Computed values

When As4Se2S3 in C2/c, no. 15 is calculated with HSE06+D3(BJ), the computed direct band gap is 1.587 eV and the median energy of optical excitations is 4.739 eV.